Crystal & Space group & Case & Method & Remark & Result \\
\hline
tetragonal Ca$_{2}$AlTaO$_{6}$ & P4/mmm & - & PBEsol & - & hole mass (harmonic mean over directions) 1.166 m_e \\
AgNbCl$_{6}$ & - & two-dimensional crystal, in the unit cell of NaNbCl$_{6}$ & PBEsol & - & hole mass (harmonic mean over directions) 1.823 m_e \\
rhombohedral Mn$_{2}$ZrTiO$_{6}$ & R3 & - & PBEsol & - & lattice constant a 5.237 Å; lattice constant c 14.14 Å; density 5.115 g/cm³; mean distance to the nearest neighbour 1.984 Å; shortest distance from Mn to its first shell of neighbours 2.048 Å; longest distance from Mn to its first shell of neighbours 2.277 Å \\
trigonal PbCdSeTe & P3m1 & - & WC & doubtful: it includes the strain energy of another functional's geometry & formation energy -0.30 eV per atom \\
tetragonal BaLaC$_{12}$ & P4/mmm & - & rev-vdW-DF2 & - & density of states within about 0.4 eV of the Fermi level 0.664 states/eV per atom \\
Ti2NbTa2Si5 & R3m & - & PET-OMAD-S (machine-learned potential) & - & formation energy -0.31 eV per atom \\
hexagonal AlBNSb & P$\bar{6}$m2 & - & LDA & - & bulk modulus 72 GPa \\
VTeSe & - & sheet, on the lattice of NbTeSe & PBE & - & lowest optical phonon at the zone centre (negative if imaginary) 95.21 cm⁻¹ \\